Compound  Space group  System  Method  Calculated energy band gap [eV]
CaMgPO4F  C2/c  +1.12% shear strain between [100] and [010]  HSE06 hybrid DFT  7.70
rhombohedral ordered In0.6Ga0.4As0.2Sb0.8  R3m, no. 160  under uniaxial strain of -2.25% in the [0001] direction  rSCAN  0.00
tetragonal Y2SbTe  P4/mmm, no. 123  lattice parameters set to In2SbTe values  HSE06 hybrid DFT  0.00
orthorhombic Ti3Ir2AuGa2Al  Amm2, no. 38  -  HSE06 hybrid DFT  0.00
tetragonal WRh2Al  P4/mmm, no. 123  -  OFR2  0.00
orthorhombic MnFe2Al3  Cmmm, no. 65  -  HISS  0.00
hexagonal ordered Ba0.5Sr0.5Mg2Ag3  P6/mmm, no. 191  under biaxial strain of +4.5% in the (10-10) plane, other dimensions fixed  HISS  0.00
tetragonal AgZn2GaSe4  I-42m, no. 121  +2.4% uniaxial deformation along [110], cell otherwise fixed  r2SCAN meta-GGA  1.17